Relaxed structures from a DFT study of hexafluoroacetylacetone (enol) adsorbed on aminated monoclinic HfO2(001), with 3.8 bridging NH2 and 3.8 bridging OH per nm²

They can include metastable forms and reference structures, such as a clean host or a free molecule. Learned potentials proposed many of the starting structures, and made any amorphous part.

A slab (C5F6H26Hf32N8O66), relaxed in r2SCAN+rVV10 with the first 40 atoms held:
143
Lattice="10.179 0 0 0 10.3684 0 0 0 33" pbc="T T F"
H 4.284 1.05 5.001
H 9.373 1.047 5
H 4.287 6.232 5
H 9.374 6.232 5.001
H 3.098 2.048 5.49
H 8.188 2.046 5.488
H 3.101 7.231 5.486
H 8.187 7.23 5.488
N 3.767 1.36 5.815
N 8.857 1.359 5.814
N 3.769 6.543 5.813
N 8.856 6.543 5.814
O 4.429 3.962 6.258
O 9.518 3.962 6.258
O 4.428 9.146 6.258
O 9.518 9.146 6.258
H 0.518 0.019 6.366
H 5.608 0.019 6.365
H 0.519 5.203 6.365
H 5.607 5.203 6.369
O 1.145 0.739 6.639
O 6.234 0.739 6.64
O 1.146 5.925 6.638
O 6.234 5.923 6.642
Hf 2.993 4.974 7.156
Hf 8.082 4.974 7.157
Hf 2.992 10.159 7.157
Hf 8.082 10.158 7.157
Hf 5.071 2.413 7.383
Hf 10.161 2.412 7.382
Hf 5.071 7.597 7.383
Hf 10.16 7.596 7.383
O 1.775 3.385 7.637
O 6.864 3.384 7.637
O 1.775 8.568 7.637
O 6.864 8.569 7.637
O 3.574 1.24 8.471
O 8.664 1.239 8.471
O 3.574 6.424 8.47
O 8.663 6.423 8.471
O 4.038 3.894 8.772
O 9.128 3.896 8.771
O 4.045 9.083 8.77
O 9.123 9.079 8.793
O 0.78 1.69 9.328
O 5.873 1.694 9.326
O 0.783 6.874 9.321
O 5.871 6.879 9.329
Hf 2.461 7.967 9.646
Hf 2.465 2.772 9.655
Hf 7.557 2.774 9.655
Hf 7.545 7.967 9.672
Hf 4.716 0.219 10.111
Hf 9.786 0.227 10.119
Hf 4.699 5.402 10.102
Hf 9.782 5.414 10.104
O 1.314 4.296 10.361
O 6.411 4.296 10.362
O 1.32 9.492 10.357
O 6.436 9.504 10.377
O 3.142 1.332 11.047
O 3.128 6.521 11.034
O 8.214 1.336 11.058
O 8.217 6.529 11.054
O 3.619 3.84 11.33
O 8.713 3.841 11.325
O 3.624 9.027 11.308
O 8.72 9.046 11.402
O 0.349 0.879 12.012
O 5.445 0.865 12.021
O 5.432 6.048 11.995
O 0.334 6.056 11.998
Hf 2.04 4.929 12.261
Hf 7.148 4.943 12.262
Hf 2.058 10.133 12.264
Hf 7.174 10.162 12.319
Hf 4.281 2.387 12.718
Hf 9.379 2.41 12.724
Hf 4.26 7.568 12.665
Hf 9.394 7.581 12.749
O 0.897 3.464 13.04
O 5.969 3.48 13.037
O 0.919 8.624 12.994
O 5.994 8.628 12.969
O 2.708 1.258 13.611
O 7.829 1.306 13.637
O 2.716 6.431 13.583
O 7.774 6.457 13.62
O 3.183 3.907 13.908
O 8.283 3.966 13.9
O 3.221 9.103 13.877
O 8.261 9.142 14.095
O 4.964 1.803 14.72
O 10.055 1.835 14.747
O 10.107 6.938 14.688
O 4.951 6.957 14.683
Hf 1.724 7.906 14.949
Hf 6.684 7.92 14.87
Hf 1.696 2.735 15.012
Hf 6.762 2.76 14.967
Hf 3.774 0.195 15.228
Hf 3.738 5.359 15.216
Hf 8.826 5.44 15.246
Hf 8.913 0.32 15.408
O 0.552 9.526 15.569
O 0.491 4.436 15.696
O 5.614 4.47 15.705
O 5.696 9.582 15.724
H 6.3 0.012 15.934
H 1.114 5.141 16.003
O 2.39 1.228 16.136
O 7.256 1.189 16.109
H 6.191 5.119 16.145
O 2.34 6.389 16.126
H 1.052 10.135 16.146
O 7.555 6.688 16.182
N 8.024 3.846 16.534
N 3.025 8.977 16.535
N 2.967 3.821 16.576
H 8.762 3.212 16.823
H 3.681 8.271 16.849
H 3.606 3.116 16.925
H 8.711 8.341 17.316
N 8.292 9.267 17.289
O 9.701 0.738 17.378
H 7.535 4.063 17.397
H 2.451 4.161 17.38
H 2.514 9.262 17.364
H 7.319 9.163 17.558
C 8.975 10.251 18.185
H 9.754 2.056 18.396
F 0.575 8.643 18.381
C 7.991 0.61 19.063
O 9.28 2.617 19.07
C 9.94 9.456 19.1
H 7.116 0.097 19.436
C 8.223 1.876 19.426
F 6.748 3.7 19.561
F 0.539 10.274 19.807
F 9.265 8.665 19.949
C 7.259 2.662 20.272
F 6.225 1.922 20.687
F 7.856 3.187 21.348

A slab (C5F6H26Hf32N8O66), relaxed in r2SCAN+rVV10 with the first 40 atoms held:
143
Lattice="10.179 0 0 0 10.3684 0 0 0 33" pbc="T T F"
H 4.284 1.05 5.001
H 9.373 1.047 5
H 4.287 6.232 5
H 9.374 6.232 5.001
H 3.098 2.048 5.49
H 8.188 2.046 5.488
H 3.101 7.231 5.486
H 8.187 7.23 5.488
N 3.767 1.36 5.815
N 8.857 1.359 5.814
N 3.769 6.543 5.813
N 8.856 6.543 5.814
O 4.429 3.962 6.258
O 9.518 3.962 6.258
O 4.428 9.146 6.258
O 9.518 9.146 6.258
H 0.518 0.019 6.366
H 5.608 0.019 6.365
H 0.519 5.203 6.365
H 5.607 5.203 6.369
O 1.145 0.739 6.639
O 6.234 0.739 6.64
O 1.146 5.925 6.638
O 6.234 5.923 6.642
Hf 2.993 4.974 7.156
Hf 8.082 4.974 7.157
Hf 2.992 10.159 7.157
Hf 8.082 10.158 7.157
Hf 5.071 2.413 7.383
Hf 10.161 2.412 7.382
Hf 5.071 7.597 7.383
Hf 10.16 7.596 7.383
O 1.775 3.385 7.637
O 6.864 3.384 7.637
O 1.775 8.568 7.637
O 6.864 8.569 7.637
O 3.574 1.24 8.471
O 8.664 1.239 8.471
O 3.574 6.424 8.47
O 8.663 6.423 8.471
O 4.037 3.902 8.776
O 9.136 3.898 8.769
O 4.037 9.08 8.768
O 9.13 9.079 8.765
O 0.781 1.692 9.328
O 5.865 1.704 9.336
O 0.786 6.873 9.332
O 5.859 6.889 9.342
Hf 7.555 7.957 9.648
Hf 2.459 2.785 9.659
Hf 7.554 2.781 9.651
Hf 2.471 7.956 9.659
Hf 4.697 0.219 10.102
Hf 9.783 0.22 10.099
Hf 4.695 5.408 10.121
Hf 9.804 5.398 10.113
O 6.42 4.328 10.337
O 6.422 9.501 10.339
O 1.337 4.314 10.383
O 1.315 9.471 10.36
O 3.125 1.337 11.035
O 8.219 1.332 11.036
O 8.227 6.513 11.043
O 3.107 6.52 11.111
O 8.723 3.838 11.311
O 3.627 3.853 11.331
O 3.625 9.014 11.311
O 8.712 9.014 11.31
O 0.337 0.848 11.998
O 5.408 0.838 12.016
O 0.346 6.042 12.039
O 5.413 6.027 12.031
Hf 2.063 10.133 12.237
Hf 7.139 10.126 12.246
Hf 7.149 4.943 12.253
Hf 2.078 4.96 12.321
Hf 4.298 2.422 12.696
Hf 9.393 2.398 12.696
Hf 9.354 7.57 12.699
Hf 4.274 7.571 12.756
O 6.04 3.395 12.937
O 0.951 3.414 12.972
O 5.976 8.629 12.986
O 0.87 8.655 13.053
O 2.728 1.273 13.576
O 7.814 1.263 13.584
O 7.796 6.451 13.597
O 2.645 6.459 13.821
O 3.158 9.126 13.846
O 8.298 3.936 13.87
O 3.242 3.962 13.924
O 8.274 9.113 13.869
O 4.978 1.826 14.721
O 10.069 1.809 14.7
O 4.948 7.037 14.71
O 10.016 7.003 14.751
Hf 1.717 2.716 14.924
Hf 6.799 2.721 14.921
Hf 6.783 7.933 14.969
Hf 1.563 8.024 14.975
Hf 3.803 0.199 15.143
Hf 8.857 0.204 15.191
Hf 8.812 5.382 15.231
Hf 3.809 5.425 15.385
O 0.498 4.35 15.541
O 5.644 4.454 15.46
O 5.673 9.662 15.63
O 0.585 9.751 15.62
H 6.297 0.009 15.939
H 1.246 0.106 15.9
H 1.08 5.04 15.929
H 6.22 5.15 15.884
O 2.355 1.151 16.101
O 7.43 1.204 16.11
O 7.354 6.388 16.097
O 2.004 6.293 16.401
N 3.144 8.895 16.393
N 3.004 3.721 16.512
N 7.991 3.789 16.516
H 3.93 8.254 16.465
N 8.124 8.982 16.52
H 3.739 3.036 16.66
H 8.791 8.287 16.841
H 8.646 3.11 16.885
O 4.543 6.138 17.239
H 7.465 4.141 17.308
H 2.941 9.161 17.348
H 7.6 9.268 17.341
H 2.577 3.849 17.42
O 0.827 7.855 17.498
F 9.576 5.794 17.624
C 1.639 6.676 17.692
H 1.222 8.608 17.949
C 0.561 5.75 18.335
F 0.914 4.466 18.439
C 4.044 6.551 18.353
C 2.758 6.841 18.653
F 5.939 7.792 18.993
C 5.128 6.79 19.396
F 5.894 5.7 19.556
F 0.258 6.187 19.557
H 2.504 7.15 19.656
F 4.646 7.129 20.602

A slab (C5F6H26Hf32N8O66), relaxed in r2SCAN+rVV10 with the first 40 atoms held:
143
Lattice="10.179 0 0 0 10.3684 0 0 0 33" pbc="T T F"
H 4.284 1.05 5.001
H 9.373 1.047 5
H 4.287 6.232 5
H 9.374 6.232 5.001
H 3.098 2.048 5.49
H 8.188 2.046 5.488
H 3.101 7.231 5.486
H 8.187 7.23 5.488
N 3.767 1.36 5.815
N 8.857 1.359 5.814
N 3.769 6.543 5.813
N 8.856 6.543 5.814
O 4.429 3.962 6.258
O 9.518 3.962 6.258
O 4.428 9.146 6.258
O 9.518 9.146 6.258
H 0.518 0.019 6.366
H 5.608 0.019 6.365
H 0.519 5.203 6.365
H 5.607 5.203 6.369
O 1.145 0.739 6.639
O 6.234 0.739 6.64
O 1.146 5.925 6.638
O 6.234 5.923 6.642
Hf 2.993 4.974 7.156
Hf 8.082 4.974 7.157
Hf 2.992 10.159 7.157
Hf 8.082 10.158 7.157
Hf 5.071 2.413 7.383
Hf 10.161 2.412 7.382
Hf 5.071 7.597 7.383
Hf 10.16 7.596 7.383
O 1.775 3.385 7.637
O 6.864 3.384 7.637
O 1.775 8.568 7.637
O 6.864 8.569 7.637
O 3.574 1.24 8.471
O 8.664 1.239 8.471
O 3.574 6.424 8.47
O 8.663 6.423 8.471
O 4.042 3.895 8.772
O 9.124 3.894 8.78
O 4.044 9.083 8.766
O 9.125 9.079 8.789
O 0.782 1.688 9.324
O 5.868 1.701 9.327
O 0.782 6.871 9.319
O 5.872 6.88 9.335
Hf 2.457 7.967 9.639
Hf 2.467 2.771 9.653
Hf 7.55 2.779 9.662
Hf 7.55 7.966 9.671
Hf 4.708 0.222 10.102
Hf 9.783 0.232 10.118
Hf 4.716 5.394 10.109
Hf 9.781 5.412 10.105
O 1.314 4.29 10.359
O 6.424 4.297 10.386
O 1.312 9.493 10.355
O 6.439 9.517 10.351
O 3.143 1.335 11.042
O 3.131 6.514 11.027
O 8.207 1.344 11.062
O 8.217 6.524 11.061
O 3.631 3.834 11.327
O 3.608 9.029 11.294
O 8.719 3.852 11.358
O 8.715 9.042 11.387
O 0.342 0.892 12.01
O 5.444 0.863 12.014
O 5.429 6.029 12.016
O 0.349 6.056 11.982
Hf 2.039 4.916 12.255
Hf 7.173 4.952 12.316
Hf 2.052 10.144 12.257
Hf 7.165 10.156 12.285
Hf 4.222 7.554 12.638
Hf 4.311 2.398 12.721
Hf 9.368 2.424 12.745
Hf 9.402 7.56 12.74
O 5.966 8.62 12.91
O 0.905 3.442 13.036
O 0.905 8.656 13.005
O 6.015 3.457 13.055
O 2.746 1.258 13.602
O 7.831 1.277 13.643
O 2.674 6.428 13.574
O 7.797 6.47 13.647
O 3.191 3.903 13.883
O 3.214 9.105 13.872
O 8.315 3.988 13.998
O 8.24 9.126 14.055
O 4.882 6.976 14.638
O 10.073 1.77 14.742
O 10.106 6.966 14.653
O 5.001 1.8 14.758
Hf 6.616 7.891 14.794
Hf 1.703 2.719 14.981
Hf 6.808 2.787 15.011
Hf 1.716 7.91 14.961
Hf 3.796 0.186 15.216
Hf 3.721 5.353 15.204
Hf 8.905 0.242 15.298
Hf 8.859 5.537 15.467
O 0.561 9.573 15.636
O 0.512 4.358 15.671
O 5.615 4.488 15.674
O 5.735 9.6 15.692
H 6.33 0.02 15.903
H 6.191 5.206 16.023
H 1.179 10.266 15.988
O 2.35 1.168 16.111
O 7.396 1.191 16.148
H 1.085 5.014 16.12
O 2.352 6.395 16.125
O 7.279 6.624 16.149
N 3.015 3.758 16.523
N 3.05 8.978 16.537
N 7.995 3.849 16.637
H 3.71 3.071 16.79
H 3.683 8.258 16.863
H 8.719 3.219 16.969
H 8.341 8.131 16.984
N 8.341 9.14 17.192
O 9.628 6.461 17.287
H 2.537 4.025 17.374
H 2.513 9.26 17.351
H 7.371 9.377 17.4
F 9.925 0.931 17.535
H 7.456 4.096 17.461
C 0.116 7.072 18.199
F 1.16 4.951 18.528
C 9.035 9.266 18.49
C 9.385 0.393 18.689
C 0.022 8.354 18.657
F 8.313 1.126 18.965
C 1.098 6.204 19.008
F 2.346 6.696 19.058
H 0.675 8.62 19.477
O 8.095 9.033 19.542
F 0.107 0.584 19.645
H 8.313 8.171 19.915
F 0.679 6.092 20.291

A slab (C5F6H26Hf32N8O66), relaxed in r2SCAN+rVV10 with the first 40 atoms held:
143
Lattice="10.179 0 0 0 10.3684 0 0 0 33" pbc="T T F"
H 4.284 1.05 5.001
H 9.373 1.047 5
H 4.287 6.232 5
H 9.374 6.232 5.001
H 3.098 2.048 5.49
H 8.188 2.046 5.488
H 3.101 7.231 5.486
H 8.187 7.23 5.488
N 3.767 1.36 5.815
N 8.857 1.359 5.814
N 3.769 6.543 5.813
N 8.856 6.543 5.814
O 4.429 3.962 6.258
O 9.518 3.962 6.258
O 4.428 9.146 6.258
O 9.518 9.146 6.258
H 0.518 0.019 6.366
H 5.608 0.019 6.365
H 0.519 5.203 6.365
H 5.607 5.203 6.369
O 1.145 0.739 6.639
O 6.234 0.739 6.64
O 1.146 5.925 6.638
O 6.234 5.923 6.642
Hf 2.993 4.974 7.156
Hf 8.082 4.974 7.157
Hf 2.992 10.159 7.157
Hf 8.082 10.158 7.157
Hf 5.071 2.413 7.383
Hf 10.161 2.412 7.382
Hf 5.071 7.597 7.383
Hf 10.16 7.596 7.383
O 1.775 3.385 7.637
O 6.864 3.384 7.637
O 1.775 8.568 7.637
O 6.864 8.569 7.637
O 3.574 1.24 8.471
O 8.664 1.239 8.471
O 3.574 6.424 8.47
O 8.663 6.423 8.471
O 4.039 3.894 8.77
O 9.128 3.896 8.771
O 4.046 9.083 8.768
O 9.123 9.08 8.793
O 0.776 1.696 9.334
O 5.872 1.696 9.329
O 0.781 6.879 9.328
O 5.87 6.882 9.329
Hf 2.461 7.969 9.647
Hf 2.466 2.771 9.654
Hf 7.558 2.774 9.655
Hf 7.544 7.968 9.671
Hf 4.716 0.218 10.11
Hf 9.786 0.226 10.119
Hf 4.698 5.402 10.1
Hf 9.784 5.41 10.104
O 1.327 9.505 10.348
O 1.318 4.3 10.358
O 6.415 4.301 10.356
O 6.438 9.507 10.375
O 3.141 1.332 11.046
O 3.127 6.521 11.035
O 8.214 1.335 11.06
O 8.218 6.529 11.052
O 3.62 3.84 11.325
O 8.713 3.836 11.323
O 3.628 9.027 11.303
O 8.721 9.045 11.399
O 0.34 0.865 12.026
O 5.442 0.861 12.024
O 0.322 6.034 12.008
O 5.434 6.047 11.991
Hf 2.041 4.93 12.26
Hf 7.154 4.952 12.255
Hf 2.056 10.129 12.264
Hf 7.175 10.163 12.319
Hf 4.277 2.388 12.711
Hf 9.376 2.406 12.727
Hf 4.266 7.571 12.663
Hf 9.398 7.582 12.743
O 0.947 8.579 12.949
O 0.898 3.455 13.037
O 5.971 3.482 13.025
O 6.008 8.619 12.965
O 2.705 1.261 13.606
O 7.816 1.31 13.642
O 2.721 6.433 13.584
O 7.781 6.46 13.621
O 3.183 3.911 13.9
O 8.284 3.977 13.891
O 3.23 9.104 13.866
O 8.27 9.144 14.093
O 4.962 1.815 14.715
O 4.963 6.961 14.675
O 10.1 6.962 14.701
O 10.027 1.864 14.77
Hf 6.763 2.777 14.936
Hf 1.731 7.905 14.941
Hf 6.698 7.92 14.872
Hf 1.689 2.748 15.011
Hf 3.768 0.201 15.214
Hf 3.753 5.361 15.21
Hf 8.838 5.436 15.247
Hf 8.943 0.297 15.423
O 0.631 9.635 15.405
O 0.511 4.46 15.689
O 5.641 4.478 15.69
O 5.673 9.587 15.68
H 6.28 0.011 15.882
H 1.136 5.165 15.997
H 1.153 10.262 15.957
O 2.373 1.231 16.127
O 7.234 1.188 16.107
H 6.22 5.145 16.107
O 2.363 6.393 16.121
O 7.522 6.633 16.178
N 8.059 3.817 16.532
N 3.012 8.992 16.525
N 2.984 3.818 16.565
H 8.796 3.179 16.824
H 3.622 3.11 16.91
H 3.658 8.288 16.864
N 8.095 9.186 17.304
H 2.5 9.311 17.34
O 9.587 0.581 17.374
H 7.541 4.015 17.384
H 2.472 4.155 17.373
H 8.227 8.177 17.386
H 7.124 1.507 17.572
H 7.14 9.371 17.596
F 0.309 8.118 17.674
C 9.034 9.99 18.183
O 6.856 1.807 18.507
C 10.112 8.971 18.664
F 1.031 9.594 19.092
C 8.38 0.169 19.43
C 7.458 1.139 19.483
F 9.661 8.184 19.654
H 8.703 10.136 20.378
C 6.936 1.627 20.817
F 5.606 1.44 20.906
F 7.158 2.948 20.954
F 7.502 1.011 21.861

A slab (C5F6H26Hf32N8O66), relaxed in r2SCAN+rVV10 with the first 40 atoms held:
143
Lattice="10.179 0 0 0 10.3684 0 0 0 33" pbc="T T F"
H 4.284 1.05 5.001
H 9.373 1.047 5
H 4.287 6.232 5
H 9.374 6.232 5.001
H 3.098 2.048 5.49
H 8.188 2.046 5.488
H 3.101 7.231 5.486
H 8.187 7.23 5.488
N 3.767 1.36 5.815
N 8.857 1.359 5.814
N 3.769 6.543 5.813
N 8.856 6.543 5.814
O 4.429 3.962 6.258
O 9.518 3.962 6.258
O 4.428 9.146 6.258
O 9.518 9.146 6.258
H 0.518 0.019 6.366
H 5.608 0.019 6.365
H 0.519 5.203 6.365
H 5.607 5.203 6.369
O 1.145 0.739 6.639
O 6.234 0.739 6.64
O 1.146 5.925 6.638
O 6.234 5.923 6.642
Hf 2.993 4.974 7.156
Hf 8.082 4.974 7.157
Hf 2.992 10.159 7.157
Hf 8.082 10.158 7.157
Hf 5.071 2.413 7.383
Hf 10.161 2.412 7.382
Hf 5.071 7.597 7.383
Hf 10.16 7.596 7.383
O 1.775 3.385 7.637
O 6.864 3.384 7.637
O 1.775 8.568 7.637
O 6.864 8.569 7.637
O 3.574 1.24 8.471
O 8.664 1.239 8.471
O 3.574 6.424 8.47
O 8.663 6.423 8.471
O 4.038 3.898 8.774
O 9.128 3.897 8.775
O 4.038 9.082 8.774
O 9.128 9.081 8.774
O 0.783 1.688 9.326
O 5.871 1.691 9.329
O 0.783 6.872 9.327
O 5.87 6.876 9.329
Hf 2.463 2.776 9.656
Hf 7.553 2.776 9.657
Hf 2.464 7.959 9.656
Hf 7.553 7.96 9.657
Hf 4.698 0.223 10.109
Hf 9.786 0.223 10.109
Hf 4.698 5.407 10.11
Hf 9.788 5.407 10.111
O 1.319 4.297 10.373
O 6.41 4.301 10.367
O 1.318 9.481 10.369
O 6.41 9.484 10.369
O 3.128 1.333 11.044
O 8.216 1.333 11.047
O 3.126 6.517 11.05
O 8.217 6.518 11.047
O 3.624 3.841 11.329
O 8.714 3.839 11.332
O 3.624 9.021 11.329
O 8.713 9.024 11.331
O 0.342 0.873 12.011
O 5.427 0.867 12.016
O 0.341 6.056 12.015
O 5.428 6.052 12.016
Hf 7.147 4.949 12.268
Hf 2.057 4.951 12.272
Hf 2.057 10.134 12.264
Hf 7.144 10.132 12.269
Hf 4.29 2.407 12.717
Hf 9.377 2.4 12.722
Hf 4.285 7.584 12.724
Hf 9.375 7.587 12.721
O 0.891 3.469 13.037
O 5.989 3.462 13.027
O 5.98 8.648 13.033
O 0.887 8.657 13.038
O 2.711 1.282 13.604
O 7.799 1.275 13.612
O 2.704 6.464 13.622
O 7.799 6.461 13.611
O 3.192 3.948 13.9
O 8.279 3.938 13.903
O 3.185 9.125 13.894
O 8.275 9.122 13.901
O 4.964 1.823 14.75
O 10.052 1.81 14.752
O 4.955 7.004 14.759
O 10.051 7.001 14.755
Hf 1.681 2.754 14.981
Hf 6.772 2.757 14.984
Hf 1.674 7.946 14.986
Hf 6.767 7.937 14.987
Hf 3.757 0.217 15.21
Hf 8.839 0.208 15.229
Hf 3.744 5.402 15.243
Hf 8.842 5.395 15.228
O 0.524 4.447 15.699
O 5.612 4.447 15.675
O 0.521 9.63 15.706
O 5.615 9.64 15.683
H 1.144 5.162 16.002
H 6.228 5.163 15.983
H 1.145 10.354 15.985
H 6.237 10.357 15.981
O 2.312 1.21 16.128
O 7.406 1.224 16.14
O 7.404 6.403 16.137
O 2.299 6.418 16.157
N 2.983 3.801 16.54
N 2.996 9.015 16.544
N 8.07 3.824 16.564
N 8.059 8.998 16.552
H 3.672 3.116 16.828
H 8.728 3.128 16.893
H 3.663 8.327 16.871
H 8.722 8.309 16.885
H 2.456 4.041 17.374
H 7.54 4.13 17.372
H 7.544 9.314 17.366
H 2.503 9.368 17.354
F 4.705 6.263 17.941
F 9.904 9.784 18.788
O 1.828 5.308 19.011
H 0.478 6.212 19.015
C 4.168 5.825 19.107
O 0.056 7.119 19.138
F 4.365 4.518 19.191
C 2.67 6.194 19.175
C 2.359 7.56 19.438
C 1.049 7.931 19.398
H 3.132 8.285 19.635
C 0.601 9.35 19.696
F 1.642 10.19 19.714
F 4.846 6.426 20.096
F 0.007 9.395 20.899

A slab (C5F6H26Hf32N8O66), relaxed in r2SCAN+rVV10 with the first 40 atoms held:
143
Lattice="10.179 0 0 0 10.3684 0 0 0 33" pbc="T T F"
H 4.284 1.05 5.001
H 9.373 1.047 5
H 4.287 6.232 5
H 9.374 6.232 5.001
H 3.098 2.048 5.49
H 8.188 2.046 5.488
H 3.101 7.231 5.486
H 8.187 7.23 5.488
N 3.767 1.36 5.815
N 8.857 1.359 5.814
N 3.769 6.543 5.813
N 8.856 6.543 5.814
O 4.429 3.962 6.258
O 9.518 3.962 6.258
O 4.428 9.146 6.258
O 9.518 9.146 6.258
H 0.518 0.019 6.366
H 5.608 0.019 6.365
H 0.519 5.203 6.365
H 5.607 5.203 6.369
O 1.145 0.739 6.639
O 6.234 0.739 6.64
O 1.146 5.925 6.638
O 6.234 5.923 6.642
Hf 2.993 4.974 7.156
Hf 8.082 4.974 7.157
Hf 2.992 10.159 7.157
Hf 8.082 10.158 7.157
Hf 5.071 2.413 7.383
Hf 10.161 2.412 7.382
Hf 5.071 7.597 7.383
Hf 10.16 7.596 7.383
O 1.775 3.385 7.637
O 6.864 3.384 7.637
O 1.775 8.568 7.637
O 6.864 8.569 7.637
O 3.574 1.24 8.471
O 8.664 1.239 8.471
O 3.574 6.424 8.47
O 8.663 6.423 8.471
O 4.039 3.897 8.769
O 9.129 3.896 8.769
O 4.043 9.082 8.771
O 9.125 9.082 8.781
O 0.777 1.692 9.332
O 5.874 1.691 9.331
O 0.782 6.876 9.327
O 5.869 6.881 9.328
Hf 2.464 2.774 9.65
Hf 7.558 2.776 9.659
Hf 2.466 7.962 9.653
Hf 7.548 7.967 9.661
Hf 4.711 0.217 10.112
Hf 9.783 0.224 10.117
Hf 4.694 5.408 10.103
Hf 9.788 5.406 10.104
O 1.319 4.301 10.36
O 6.413 4.305 10.352
O 1.321 9.492 10.354
O 6.422 9.491 10.383
O 3.135 1.331 11.042
O 3.127 6.517 11.042
O 8.216 6.52 11.042
O 8.207 1.333 11.078
O 3.617 3.84 11.318
O 8.716 3.83 11.319
O 3.632 9.021 11.316
O 8.714 9.031 11.352
O 0.334 0.861 12.021
O 5.435 0.864 12.027
O 0.328 6.044 12.012
O 5.434 6.054 11.998
Hf 7.16 4.968 12.239
Hf 2.047 4.944 12.261
Hf 2.054 10.122 12.257
Hf 7.163 10.143 12.31
Hf 4.259 2.389 12.698
Hf 9.372 2.389 12.741
Hf 4.301 7.585 12.709
Hf 9.382 7.593 12.729
O 0.879 3.465 13.032
O 5.962 3.483 13.005
O 0.918 8.614 12.993
O 6.018 8.632 13.021
O 2.688 1.271 13.592
O 2.722 6.452 13.595
O 7.801 6.469 13.605
O 7.787 1.278 13.705
O 3.177 3.93 13.889
O 8.261 3.959 13.859
O 3.198 9.116 13.867
O 8.323 9.152 13.966
O 4.937 1.827 14.713
O 4.968 6.989 14.732
O 10.063 6.984 14.741
O 10.032 1.832 14.76
Hf 6.71 2.821 14.895
Hf 1.675 2.754 14.996
Hf 1.703 7.907 14.953
Hf 6.777 7.929 14.978
Hf 3.732 0.206 15.199
Hf 3.753 5.385 15.214
Hf 8.847 5.387 15.213
Hf 8.896 0.219 15.371
O 0.557 9.61 15.578
O 5.575 9.594 15.635
O 0.522 4.445 15.704
O 5.627 4.472 15.668
H 1.148 5.162 15.995
H 6.255 5.187 15.978
H 1.144 10.304 15.978
H 6.171 10.317 15.952
O 2.314 1.217 16.114
O 2.318 6.383 16.124
O 7.41 6.378 16.129
O 7.188 1.194 16.158
N 8.07 3.75 16.477
N 2.997 3.81 16.55
N 2.991 8.978 16.506
N 8 8.971 16.589
H 8.785 3.089 16.768
H 3.684 8.3 16.801
H 3.658 3.115 16.88
H 8.678 8.289 16.916
H 7.187 1.44 17.134
H 7.565 4.004 17.32
H 2.488 9.249 17.341
H 2.488 4.126 17.368
H 7.467 9.234 17.412
O 9.471 0.907 17.473
O 6.834 1.967 18.539
F 0.51 8.975 18.513
C 9.538 0.664 18.709
F 1.719 0.388 18.792
C 0.564 10.173 19.14
C 7.47 1.743 19.579
C 8.699 1.074 19.737
F 0.616 9.925 20.453
H 9.014 0.861 20.745
F 6.678 3.611 20.78
F 5.537 1.775 20.948
C 6.776 2.273 20.853
F 7.426 1.973 21.986
